Calculated properties

- β-N4Si3, C(Si)-Ti(Si) complex, μ_tot(q = 0) = 0 μB, μ_tot(q = -1) = 1 μB, q = 0 in a metastable atomic configuration: DD-r2SCAN mass-weighted lattice relaxation ΔQ between the 0 and -1 charge states 1.00 amu^½ Å, peak atomic displacement for the 0/-1 charge-state pair 0.08 Å
- zinc-blende GaAs (F-43m), Be on Ga's site next to a vacancy of As, net spin 1 μB at charge -1 and 0 μB at charge -2: DD-r2SCAN (remark: one charge is never the lowest (negative U); the pair isn't bound at some charges) mass-weighted lattice relaxation ΔQ between the -1 and -2 charge states 8.50 amu^½ Å, peak atomic displacement for the -1/-2 charge-state pair 0.75 Å
- rutile SnO2 (P42/mnm), Cd on Sn's site, net spin 2 μB at charge 0 and 1 μB at charge -1: r2SCAN mass-weighted lattice relaxation ΔQ between the 0 and -1 charge states 1.18 amu^½ Å, peak atomic displacement for the 0/-1 charge-state pair 0.06 Å
- 3C-SiC (F-43m), B on Si's site, net spin 1 μB at charge 0 and 0 μB at charge -1: r2SCAN mass-weighted lattice relaxation ΔQ between the 0 and -1 charge states 1.65 amu^½ Å, peak atomic displacement for the 0/-1 charge-state pair 0.33 Å